formula, symmetry, theory, remark, p-type pinning level above the valence band edge [eV]
C7H7NO6Sr, "P-1, no. 2", r²SCAN+rVV10 with HSE06 band edges, only lower bounds, 2.72